Q: What does WC give for the (110) surface of tetragonal AuAl8 (I4/mmm) (12.0-Å-thick slab) (remark: doubtful)?
A: The density of states within about 0.2 eV of the Fermi level is 0.374 states/eV per atom.

Q: What does r²SCAN give for cubic InCo3N (Pm-3m)?
A: The net moment is 0.66 μB/atom.